First-principles data

We ran r2SCAN+U on tetragonal CaMg$_{30}$MnO$_{32}$ [No. 123] and found that its calculated band gap is 3.5 eV.
We ran r2SCAN+U on monoclinic Cu$_3$RhF$_9$ [No. 9] and found that its electrons per atom (filled shells, Cu 3d) is 9.1, its band centre from the valence band top (filled shells, Cu 3d) is -4.00 eV, its electrons per atom (filled shells, Rh 4d) is 7.0, its band centre from the valence band top (filled shells, Rh 4d) is -1.83 eV, its electrons per atom (filled shells, F 2p) is 5.7 and its band centre from the valence band top (filled shells, F 2p) is -4.20 eV.
When Na3SmMn3O3(AsO4)3 [P63/m] is calculated with r2SCAN+U (remark: 4f levels left out), the energy above hull is 0.0 meV/atom, the density is 4.39 g/cm³ and the net moment without 4f moments is 12.00 μB per formula unit.
We ran r2SCAN on cubic MgZrIrCu [No. 216] and found that its states at the Fermi level is 0.61 per eV per atom.
We ran r2SCAN+rVV10 on orthorhombic CsNaTiSe$_3$ [No. 63] and found that its volume is 30 Å³/atom.
We ran r2SCAN+U on rhombohedral Ni$_2$Fe$_3$Sn(PO$_4$)$_6$ [No. 146] and found that its nearest neighbours (P–O) is 1.51 Å, its nearest neighbours (Fe–O) is 1.92 Å, its nearest neighbours (Sn–O) is 1.98 Å and its nearest neighbours (Ni–O) is 2.08 Å.
We ran r2SCAN+U on monoclinic UPuO$_5$ [No. 15] and found that its electrons per atom (filled shells, U 6d) is 1.6, its band centre from the valence band top (filled shells, U 6d) is -3.93 eV, its electrons per atom (filled shells, U 5f) is 2.4, its band centre from the valence band top (filled shells, U 5f) is -2.72 eV, its electrons per atom (filled shells, Pu 6d) is 1.3 and its band centre from the valence band top (filled shells, Pu 6d) is -3.62 eV.
We ran r2SCAN+rVV10 shifted to the HSE06 gap on orthorhombic Zn(H$_2$PO$_2$)$_2$ [No. 51] and found that its refractive index at long wavelengths is 1.64, its electronic permittivity is 2.68, its refractive index at 589 nm is 1.66, its birefringence at long wavelengths is 0.006, its birefringence at 589 nm is 0.007 and its Abbe number is 55.
When orthorhombic Zr$_2$Ir$_3$Si$_5$ [No. 72] is calculated with r2SCAN (remark: metallic, and in good metals electrons carry most of the heat), the bulk over shear modulus is 2.49, the longitudinal sound speed is 5.68 km/s, the transverse sound speed is 2.90 km/s, the mean sound speed is 3.25 km/s, the Debye temperature is 387 K and the minimum lattice thermal conductivity is 1.0 W/(m K).
We ran r2SCAN on tetragonal ZrNbMn [No. 107] and found that its absorption of a small sphere in water (400 to 700 nm) is 13 μm²/μm³ and its absorption of a small sphere in water (700 to 1350 nm) is 3.4 μm²/μm³.
We ran r2SCAN on Ni7In3 [C2/m] and found that its plasma frequency is 2.60 eV, its rms Fermi velocity is 2.74 ×10⁵ m/s, its resistivity times mean free path is 22.4 ×10⁻¹⁶ Ω m², its lowest plasma frequency is 2.14 eV, its highest plasma frequency is 2.94 eV and its resistivity times mean free path along best axis is 19.3 ×10⁻¹⁶ Ω m².
When tetragonal Ba$_2$Sr$_4$Bi$_3$O$_2$ [No. 139] is calculated with r2SCAN+rVV10, the absorption of a small sphere in water (400 to 700 nm) is 6.1 μm²/μm³ and the absorption of a small sphere in water (700 to 1350 nm) is 9.8 μm²/μm³.
When Zr2Ni9Al [P4/mmm] is calculated with r2SCAN, the plasma frequency is 2.36 eV, the rms Fermi velocity is 2.49 ×10⁵ m/s, the resistivity times mean free path is 33.7 ×10⁻¹⁶ Ω m², the lowest plasma frequency is 2.13 eV, the highest plasma frequency is 2.46 eV and the resistivity times mean free path along best axis is 30.6 ×10⁻¹⁶ Ω m².
We ran r2SCAN on Co2Ni9Ir [P4/mmm] and found that its magnetisation is 1.02 T and its spin polarisation at Fermi level is -69 %.
When monoclinic MnPt$_8$Cu$_2$ [No. 12] is calculated with r2SCAN, the largest spin moment within a sphere is 4.04 μB.
We ran r2SCAN on monoclinic BiZnF$_5$ [No. 14] and found that its hole mass (at 10° from a) is 2.4 m_e, its hole mass (along b) is 4.4 m_e and its hole mass (at 10° from the normal to the ab plane) is 19 m_e.